DFT results

Formula & Functional & Closest Ta(ads)–N(surf) contact [Å] & Nearest-neighbor distance from adsorbate Ta to surface Ta [Å] & Closest N(ads)–Ta(surf) contact [Å] & Length of the C–C bond in the adsorbed state [Å] & Longest Ta–N bond in the adsorbed species [Å] & Internal C-N bond length of the adsorbate [Å] \\
\hline
Ta((CH3)3CNH2)(NH) adsorbed on N-terminated ε-TaN(10-11) & rev-vdW-DF2 & 2.10 & 2.69 & 2.17 & 1.53 & 2.27 & 1.50 \\